{"compound": "cubic diamond (carbon)", "system": "(111) facet, 8.2-Å-thick slab passivated with hydrogen", "method": "PET-OMat-S (machine-learned potential)", "surface energy relative to the bulk and H2 molecules [J/m²]": -1.006}
{"compound": "SrSnO₂", "space_group": "P2₁/m, No. 11", "method": "PBEsol", "shortest distance between two atoms [Å]": 2.038}
{"compound": "MgZnW₂O₈", "space_group": "P2, No. 3", "system": "vanadium substitutional on W (site 1 of 2), 1/8 substitution", "method": "HSE06", "theoretical widest gap near the Fermi level [eV]": 3.282, "theoretical gap between filled and empty levels [eV]": 0.211, "net spin moment of the cell [μB]": 1, "largest spin moment on one atom [μB]": 0.289}
{"compound": "Mg₂PbO₄", "space_group": "Fd3̄m, No. 227", "method": "r2SCAN", "remark": "doubtful: it includes the strain energy of another functional's geometry", "formation energy [eV/atom]": -2.1}
{"compound": "Pb₃HfZrTiO₉", "space_group": "P3m1, No. 156", "method": "r2SCAN", "hole mass (harmonic mean over directions) [m_e]": 0.693}
{"compound": "cubic gadolinium sesquioxide", "system": "neutral O self-interstitial (Oᵢ), 40-atom simulation cell", "method": "PBE", "net spin moment of the cell [μB]": 110, "largest spin moment on one atom [μB]": 6.790}
{"compound": "ordered In₀.₅Ga₀.₅N", "space_group": "Pmn2₁, No. 31", "system": "(100) facet, thickness t = 6.7 Å", "method": "RPBE", "electron affinity [eV]": 4.1}
{"compound": "caesium dihydrogen phosphate (CsH₂PO₄)", "space_group": "P2₁/m, No. 11", "system": "neutral Cs vacancy (VCs), 32-atom simulation cell", "method": "rev-vdW-DF2", "remark": "doubtful: the cell's symmetry or starting geometry may have kept it from a lower structure", "theoretical widest gap near the Fermi level [eV]": 5.058, "theoretical gap between filled and empty levels [eV]": 0.000}
{"compound": "CuPt-type In₀.₅Ga₀.₅As", "system": "(112̄0) facet, thickness t = 8.4 Å", "method": "LDA", "ionization potential [eV]": 5.0}
{"compound": "BaSrZnTeO₆", "space_group": "F4̄3m, No. 216", "method": "PBEsol+U", "remark": "doubtful: the cell and its end members may not have kept one structure", "energy of mixing from Ba2ZnTeO6 and Sr2ZnTeO6 in the Fm-3m structure [meV/atom]": 8.273}
{"compound": "MnAu", "space_group": "Pm3̄m, No. 221", "system": "Cr substitutional on Mn (CrMn), 1/16 substitution", "method": "PBEsol", "remark": "not the ground state; doubtful", "density of states within about 0.4 eV of the Fermi level [states/eV per atom]": 0.760, "net spin moment of the cell [μB]": 61.5}
{"compound": "ordered Zr₀.₂₅Ti₀.₇₅N", "space_group": "Cmmm, No. 65", "system": "P substitutional on N (PN) (next to 5 Ti and 1 Zr), 1/16 substitution", "method": "LDA", "remark": "doubtful: it includes the strain energy of another functional's geometry", "substitution energy [eV]": 4.1}